Task: estimate the r2SCAN + Kubo-Greenwood on PBEsol geometries result for amorphous Mo30Si45C25 (melt-quenched, atoms at rest) (remark: this method missed its lab check on glasses; the true value may be far higher, owing to localization; glasses richer in Si come out far too low; some light atoms bonded to each other; a learned potential made the glass).
Answer: residual resistivity 310 μΩ cm

Q: What does r2SCAN + Kubo-Greenwood on PBEsol geometries give for randomly distributed As_Ir substitutional defects in Ir (space group Fm3̄m, cubic) (defect-to-lattice-site ratio 2.9:100, frozen ions, orientationally averaged) (remark: spin-orbit coupling, which is left out, would probably raise it)?
A: The residual resistivity is 14.4 μΩ cm and the residual resistivity per defect concentration is 5.0 μΩ cm per % of sites.

Task: estimate the r2SCAN + Kubo-Greenwood on PBEsol geometries result for Ti₄₈W₁₂N₄₀ in the amorphous state (static configuration from a melt quench) (remark: this method missed its lab check on glasses; a learned potential made the glass).
Answer: residual resistivity 231 μΩ cm

Task: estimate the r2SCAN + Kubo-Greenwood on PBEsol geometries result for randomly distributed Ag_Al substitutional defects in intermetallic CuAl₂ (space group I4/mcm, tetragonal) (concentration 9% on the aluminum sublattice, 6.2 per 100 sites overall, frozen ions, orientationally averaged).
Answer: residual resistivity 18.6 μΩ cm and residual resistivity per defect concentration 3.0 μΩ cm per % of sites